compound, space group, system, method, remark, result
amorphous Ga-Zn oxide (Ga:Zn = 1:2), -, "O atom (bonded to 1 Ga and 3 Zn; 2.85 Å from the defect) at interstitial H (charge +1; as a hydroxyl; nearest metals Ga at 2.2 Å, Ga at 2.4 Å, Zn at 2.5 Å, Zn at 2.7 Å and Zn at 2.9 Å)", HSE06 on r²SCAN geometries, "such values missed their lab check; a learned potential made the glass; the sign means little, as η is near 1", electric quadrupole coupling constant C_Q of the O-17 nucleus -1.94 MHz
Fe on Ga's site with added H near the interface of Al2O3 on GaN(0001), -, "3.4 Å into the GaN from interface 1, the Ga face, (0001), of GaN against Al2O3", r²SCAN, one site in one model; the passivant doesn't stay bonded at the defect; its depth differs with its charge; not checked against measurements, energy gain on capture of a free H atom (positive if bound) without change of the charge state +1 2.72 eV; binding energy relative to an isolated H atom (positive if bound) with the Fermi level at the valence band maximum of GaN 2.72 eV
"acetylacetone (enol) adsorbed on hydroxylated tetragonal SrTiO3(001), SrO-ended, with 3.3 OH that bridge two Sr and 3.3 lattice OH per nm²", -, "coverage 0.83 per nm², intact", ωB97M-V//r²SCAN+rVV10, "not checked against measurements; the real surface's reconstruction is left out; the surface is metastable, as it has a lower form; at best metastable, as a reacted form is lower in r2SCAN+rVV10; a bond of the surface opens", "E_slab+ads − E_slab − E_ads,free -1.40 eV"
sixth intermediate in the aqueous cleavage of the Si-N bond of Si(NH2)2(OH)-NHSiH3 (a cluster model of silicon nitride) by HF, -, "6 further explicit waters, etchant at 1 mol/L, associative path; at this point: adduct", ωB97M-V/SMD//B3LYP-D4, -, Si-N WBO (bond to leaving group) 0.40; partial charge on the central Si from IAO population analysis 1.79 e; leaving-nitrogen IAO charge -0.93 e; Si–F Wiberg index for the newly created bond 0.47
"Mo(110), with half a layer of O in threefold hollows (2×1)", -, "surface O atom (bonded to 3 Mo, and to Hf of the adsorbate; 0.1 Å above the adsorbate-free surface's top heavy atom; one of 2 alike) beside reacted Hf(NEtMe)4 (split into C9H24HfN3 (on Mo and O) and C3H8N (on Mo)), coverage 0.55 per nm²", r²SCAN ΔSCF on r²SCAN+rVV10 geometries, "its lab check passed, but had no case like this; other products may be lower", BE(O 1s) relative to the Fermi edge with single-line experimental calibration 530.61 eV
(2×1)-reconstructed silicon (100) surface with one bromine atom bonded to each dimer atom, -, "one impact of a neutral 25 eV Cl atom, incident along the normal, on a line that passes 0.93 Å from Br 2.1 Å above the top and 0.70 Å from Si at the top, slab at 0 K, at the moment of the greatest force on the projectile", r²SCAN, "not checked against measurements; one trajectory, not a mean", system potential energy measured from that of the unperturbed target and the free projectile 10.90 eV
"lithium and titanium co-doped AlN, hexagonal BN-like polymorph with planarity enforced, 8.33% and 16.7% of cation sites respectively", -, "stress-free, one quasi-random Al36Ti8Li4N48 cell", GGA-PBEsol, not checked against measurements, E − Ewz 42.5 meV per formula unit
[Ge(C₂O₄)(OH)₄]²⁻(aq) + C₂H₂O₄(aq) ⇌ [Ge(C₂O₄)₂(OH)₂]²⁻(aq) + 2 H₂O, -, "ligand, in any protonation state: oxalate", DLPNO-CCSD(T)/CBS//B3LYP-D4 plus ωB97M-V/SMD solvation with no outer waters, "not checked against measurements, and ωB97M-V/SMD's mean absolute error on binding constants is 9.3 log units", log_10 K (25 °C) 17.8
hydroxylated (0001) slab of wurtzite ZnO (bridging OH: 5.6 nm⁻²), -, "C atom (bonded to 2 O, and to O of the surface) of intact adsorbed CO2, coverage 0.92 per nm²", r²SCAN ΔSCF on r²SCAN+rVV10 geometries, not checked against measurements; the slab has an unscreened polarization field; a bond of the surface opens, initial-state part of BE(C 1s) − BE(1s of C bonded to 2 O in CO₂ gas) -2.42 eV
"AlN(0001), with NH2 on three in four of the top Al atoms and NH3 on the rest", -, "band of the wag of NH2 bonded to Al (mixed with the torsion of NH3 bonded to Al; torsion of NH2 bonded to Al; the 4th highest in wavenumber of 4 such; 2 modes per cell), 1.0 nm² cell", GGA-PBEsol, not checked against measurements; the slab has an unscreened polarization field, surface-normal component of the infrared intensity per cell 0.2 km/mol
gaseous WF5(NiPr2), -, name: (diisopropylamido)pentafluorotungsten, G0W0@ωB97X-D3(BJ)//ωB97X-D3(BJ), not checked against measurements, "EB of occupied level 1 (numbered from the HOMO, degenerate levels grouped) 10.1 eV; EB of occupied level 2 (numbered from the HOMO, degenerate levels grouped) 12.0 eV; EB of occupied level 3 (numbered from the HOMO, degenerate levels grouped) 12.6 eV; EB of occupied level 4 (numbered from the HOMO, degenerate levels grouped) 12.9 eV; EB of occupied level 5 (numbered from the HOMO, degenerate levels grouped) 13.5 eV; EB of occupied level 6 (numbered from the HOMO, degenerate levels grouped) 13.8 eV"
a-In–Ga–Zn–O with cation ratio In:Ga:Zn = 1:4:1, -, "O atom (bonded to 2 Ga and 1 Zn; 3.33 Å from the defect) at an O vacancy (charge +2; the missing O was bonded to 2 Ga and 1 Zn; nearest metals Ga at 1.6 Å, Ga at 2.4 Å, Zn at 2.7 Å, Ga at 3.0 Å and Ga at 3.5 Å)", r²SCAN, such values missed their lab check; a learned potential made the glass; includes a lasting rearrangement of the glass, electric quadrupole coupling constant C_Q of the O-17 nucleus 4.05 MHz; asymmetry parameter η of the electric field gradient tensor 0.16
hexagonal wurtzite Zn₀.₆₇Mg₀.₃₃O having Li on 4.17% of its cation sites and compensating vacancies on 2.08% of its O sites, -, "stress-free, one quasi-random Zn30Mg16Li2O47 cell, lowest unconstrained path found for polarization reversal in 48 formula units", GGA-PBEsol, not checked against measurements; its saddle is one of uniform reversal, barrier height for polarization switching 45.2 meV per formula unit
"TS of Al–N bond cleavage by OH⁻ in water, for the Al(NH₂)₂(NH₃)–NHAl(NH₂)₂(NH₃) cluster model of AlN", -, "3 further explicit waters, etchant at 1 mol/L, hydrolysis; at this point: Al-N breaks", B3LYP-D4/C-PCM, -, length of the Al–N bond to the leaving group 3.118 Å; imaginary frequency magnitude 76 cm-1
an extra Bi atom in amorphous Ta50C25N25, -, "relaxed from the largest voids, mean over sites", RPBE on r²SCAN geometries, "the same calculation in r2SCAN missed its lab check; a learned potential made the glass; other atoms move most in some hops; an estimate, as the glass settled further at some sites; single hops understate the barrier to diffusion", saddle-point energy of the lowest-barrier hop relative to bulk Bi 6.16 eV
a-HfOF₂, -, "ligand transfer F* + Sn(acac)2 → acac* + SnF(acac), which hands acac to a top Hf atom (originally bonded to 6 F), 1.39 nm² cell", r²SCAN+rVV10, this method missed its lab check on barriers; a lower path may exist; a more strongly bound state lies off this path; one site of one small amorphous model, "overall activation energy with desorption included, taken as the largest climb from any state to a later one 0.93 eV"
monoclinic ZrO₂, #14, "zinc replacing zirconium, net spin 0 μB at charge 0 and 1 μB at charge -1", r²SCAN, one charge is never the lowest (negative U); one vibration describes it poorly; from an extrapolated curve; such values missed their lab check, "Huang–Rhys factor in charge state 0, starting from the geometry of charge state -1 38; Huang–Rhys factor in charge state -1, starting from the geometry of charge state 0 160"
α-cristobalite SiO₂(101) surface with 4.9 single silanol groups per nm², -, "band of the umbrella of CH3 bonded to Si (2 modes per cell) at the reacting site after the step O-H* + SiMe3(NEt2) → O-SiMe2(NEt2)* + CH4, 1.6 nm² cell", GGA-PBEsol, such values missed their lab check in r2SCAN+rVV10; the product may have lower forms, harmonic freq. (intensity-weighted avg.) 1218 cm-1
wurtzite GaN co-doped with Ca (16.7% of cation sites) and Zr (16.7% of cation sites), -, "(0001) film at 0% biaxial strain, one quasi-random Ga32Ca8Zr8N48 cell, lowest unconstrained path found for polarization reversal in 48 formula units", r²SCAN+rVV10, -, transition-state volume per cation 26.25 Å3; (c/a)_TS 1.604; calculated band gap (at the transition state) 2.00 eV
pristine copper (111) substrate, -, "O atom (bonded to C; one of 2 alike) of intact adsorbed RuCpEt(CO)2, coverage 1.14 per nm²", r²SCAN ΔSCF on r²SCAN+rVV10 geometries, not checked against measurements, "core-level O 1s binding-energy shift (relative to O bonded to C in gaseous RuCpEt(CO)2, after adding the adsorbate-free surface's work function) -2.23 eV; initial-state part of the O 1s shift (relative to O bonded to C in gaseous RuCpEt(CO)2, after adding the adsorbate-free surface's work function) 0.68 eV; final-state (screening) part of the O 1s shift (relative to O bonded to C in gaseous RuCpEt(CO)2, after adding the adsorbate-free surface's work function) -2.91 eV"
Si₅₂N₅₆H₁₆ model of Si-rich a-SiN:H with 13% hydrogen content, -, "reaction Si-H + NH3 → Si-NH2 + H2 of one molecule with one Si-H bond, at one 1.49 Å bond picked as typical, with the attacked Si bonded to 1 H, 2 N and 1 Si, and the leaving H to 1 Si", r²SCAN+rVV10, the glass is a bond-switching model; a higher saddle may lie on the way, zero-point energy correction to the transition-state energy relative to the free gas and the empty glass 0.04 eV
Si₀.₅Ge₀.₅(100)(2×1) with two H per dimer (one on each atom), -, "etch step (*Ge)(*GeH)(*Si)Si(OH) + H2O(g) + H2O(g) → (*Ge)(*Si)Si(OH)2 + *GeH2 + H2O(g) (H2O breaking the Si-Ge dimer bond, with a second H2O as the proton's relay), at the Si that starts bonded to O at 1.66, Si at 2.36, Ge at 2.40 and Ge at 2.46 Å, whose 2.46 Å bond breaks, 1.22 nm² cell", transition-state theory on r²SCAN+rVV10, this method missed its lab check on barriers; one random arrangement of the alloy; the saddle may be that of another motion, log10 of the rate constant in s⁻¹ for reaction from the adsorbed state at 25 °C -3.6; log10 of the rate constant in s⁻¹ for reaction from the adsorbed state at 250 °C 2.7; log10 of the rate constant in s⁻¹ for reaction from the adsorbed state at 600 °C 6.1
H₃PO₄-assisted hydrolysis of the Si–O bond in SiF₃-OHf(OH)₃ (hafnium silicate cluster model) in aqueous solution, -, "3 further explicit waters, etchant at 1 mol/L, associative path", PBE0-D3(BJ)/SMD//B3LYP-D4, "this method missed its lab check; in ωB97M-V/SMD it lies below a neighboring minimum, so is no barrier from that side; includes the metal's uptake of water; the metal may hold too few waters; forms with a further bridge, which can be much lower, were left out", Gibbs energy ΔG of transition state 2 (transfer of hydrogen) relative to the infinitely separated reactants at 25 °C -26.0 kJ/mol; ΔG(isolated reactants → H-transfer TS4) at 25 °C -16.8 kJ/mol
extra Ag atom in borosilicate glass with four B to 15 Si, -, "charge 0, mean over cells", r²SCAN, the glass is a bond-switching model, q_Bader(Ag) at the starting point of migration 0.09 e; initial-state total magnetic moment for migration 1 Bohr magnetons; shortest interatomic distance to Ag in the initial state of migration 3.26 Å; network deformation energy of the glass in the initial configuration of the diffusion hop 0.01 eV